Relaxed structures from a DFT study of Ca on Ga's site next to Sn on Ga's site in Ga2O3 (C2/m); on the Ga site with 6 O at a mean 2.00 Å and the Ga site with 6 O at a mean 2.00 Å

They can include metastable forms, forms that only their symmetry keeps from distorting, and reference structures, such as a clean host or a free molecule. Many lattices were held, and may come from another functional. Learned potentials proposed many of the starting structures, and made any amorphous part.

A supercell with the defect (1 Ca, 66 Ga, 102 O and 1 Sn atoms, charge +1, net moment 1 μB), relaxed in HSE06:
170
Lattice="-3.3507 -4.5598 -11.2842 -1.3888 -12.1593 5.641 -10.8679 6.0797 -5.6454" pbc="T T T"
Ga -13.526 1.509 -15.27
O -13.04 -4.571 -13.499
O -13.072 -1.519 -13.495
O -13.055 1.524 -13.499
Ga -10.16 0.001 -12.951
Ga -10.174 -3.041 -12.945
O -9.178 -4.557 -12.667
O -9.19 -1.524 -12.645
Ga -13.392 -6.088 -12.343
Ga -13.382 -3.05 -12.346
Ga -13.383 0.007 -12.343
O -11.506 -6.095 -11.651
O -11.517 -3.035 -11.657
O -11.502 0.006 -11.657
O -5.383 -4.564 -11.65
O -13.57 -7.608 -10.941
O -7.434 -6.084 -10.943
O -13.571 -4.559 -10.943
O -7.441 -3.055 -10.915
O -13.56 -1.515 -10.939
Ga -11.73 -10.66 -10.252
Ga -11.696 -4.537 -10.255
Ga -11.701 -7.587 -10.227
Ga -5.554 -6.086 -10.237
Ga -5.533 -3.049 -10.246
Ga -11.68 -1.509 -10.245
Ga -11.682 1.523 -10.236
O -9.798 -4.524 -9.958
Ga -8.848 -9.156 -9.862
O -3.647 -6.094 -9.903
O -9.784 -1.513 -9.91
O -9.776 1.51 -9.927
O -9.757 -7.587 -9.808
Ga -8.769 -6.011 -9.653
Ga -8.789 -3.026 -9.624
Ga -8.8 -0.005 -9.593
O -12.042 -12.164 -9.073
O -12.077 -9.145 -9.127
O -5.927 -7.617 -9.055
O -12.086 -6.046 -9.127
O -5.856 -4.558 -9.101
O -12.059 -3.018 -9.089
O -5.881 -1.546 -9.066
O -12.04 0.008 -9.081
O -12.024 3.045 -9.077
O -8.262 -9.458 -8.076
O -8.208 -5.814 -7.952
O -8.338 -2.96 -7.852
O -8.351 -12.218 -7.809
O -8.323 0.025 -7.835
Ga -5.44 -13.686 -7.303
Ga -5.409 -10.66 -7.297
Ga -11.69 -9.14 -7.343
Ga -5.345 -7.607 -7.313
Ga -11.69 -6.04 -7.341
Ga -5.427 -4.551 -7.338
Ga -11.602 -3.014 -7.314
Ga -5.438 -1.522 -7.295
Ga -11.575 0.014 -7.307
Ga -11.562 3.045 -7.307
O -10.562 -10.603 -7.065
O -10.829 -7.593 -7.098
O -4.434 -12.177 -7.026
O -4.415 -9.147 -7.023
O -4.436 -6.059 -7.001
O -10.634 -4.549 -7.042
O -4.45 -3.038 -7.006
O -10.599 -1.506 -7.011
O -10.582 1.526 -7.013
O -10.577 4.563 -7.024
Ca -8.725 -7.596 -6.804
Ga -8.668 -13.739 -6.672
Ga -8.723 -4.475 -6.735
Ga -2.552 -3.041 -6.683
Ga -8.687 -1.478 -6.68
Ga -8.67 1.539 -6.683
Ga -8.689 -10.789 -6.557
O -6.767 -13.694 -5.992
O -6.758 -10.673 -6.013
O -12.944 -9.15 -5.985
O -12.951 -6.049 -5.978
O -6.745 -4.508 -6.004
O -6.775 -1.499 -5.997
O -6.776 1.529 -5.997
O -6.614 -7.643 -5.938
O -2.699 -4.563 -5.289
O -8.837 -3.007 -5.285
O -2.708 -1.52 -5.275
O -8.835 0.011 -5.275
O -8.833 3.038 -5.284
O -8.829 -12.224 -5.232
O -8.793 -9.297 -5.234
O -8.862 -5.92 -5.223
Ga -6.905 -12.207 -4.564
Ga -6.907 -9.199 -4.59
Ga -13.068 -7.599 -4.6
Sn -6.919 -6.072 -4.61
Ga -6.932 -2.963 -4.61
Ga -6.944 0.025 -4.588
Ga -6.949 3.041 -4.586
O -5.014 -15.203 -4.272
O -5 -12.178 -4.267
O -11.135 -7.61 -4.302
O -11.197 -4.529 -4.27
O -5.023 -3.029 -4.253
O -11.181 -1.505 -4.26
O -5.037 0.011 -4.265
O -11.161 1.52 -4.259
O -5 -9.141 -4.237
O -4.942 -6.076 -4.213
Ga -4.016 -13.697 -3.972
Ga -4.009 -10.664 -3.967
Ga -10.161 -9.141 -3.986
Ga -3.979 -7.639 -3.968
Ga -10.235 -6.05 -3.966
Ga -3.985 -4.519 -3.973
Ga -10.185 -3.026 -3.989
Ga -4.041 -1.5 -3.984
Ga -10.17 0 -3.978
Ga -10.162 3.036 -3.986
O -7.234 -10.687 -3.419
O -7.297 -7.657 -3.398
O -7.255 -4.481 -3.405
O -7.279 -1.496 -3.429
O -7.295 1.53 -3.43
O -3.563 -13.685 -2.196
O -3.573 -10.649 -2.188
O -9.716 -9.116 -2.21
O -3.57 -7.611 -2.188
O -9.704 -6.071 -2.215
O -3.55 -4.549 -2.207
O -9.702 -3.045 -2.222
O -3.567 -1.518 -2.217
O -3.574 1.499 -2.204
Ga -6.82 -1.511 -1.658
Ga -6.817 -10.649 -1.64
Ga -6.818 -7.609 -1.61
Ga -6.82 -4.532 -1.63
O -5.835 -12.169 -1.357
O -5.834 -9.124 -1.356
O -5.835 -6.069 -1.407
O -11.966 -4.562 -1.386
O -5.827 -3.027 -1.323
Ga -10.063 -7.597 -1.065
Ga -3.907 -6.084 -1.071
Ga -10.06 -4.552 -1.055
Ga -3.899 -3.024 -1.072
Ga -3.918 -0.012 -1.051
Ga -3.94 -12.165 -1.03
Ga -3.93 -9.129 -1.028
O -2.057 -9.099 -0.351
O -8.182 -7.604 -0.363
O -8.156 -4.551 -0.357
O -2.038 -6.071 -0.35
O -2.026 -3.037 -0.349
O -10.238 -6.093 0.34
O -4.077 -4.557 0.301
O -4.114 -10.621 0.376
O -4.109 -7.573 0.379
Ga -2.188 -4.555 1.042
Ga -2.234 -10.628 1.061
Ga -2.222 -7.595 1.051
O -6.463 -6.12 1.312
O -6.431 -9.111 1.386
Ga -5.445 -10.629 1.672
Ga -5.43 -7.604 1.698
O -2.536 -12.164 2.209
O -2.576 -9.103 2.217
O -2.586 -6.051 2.226
Ga -2.09 -12.159 3.981
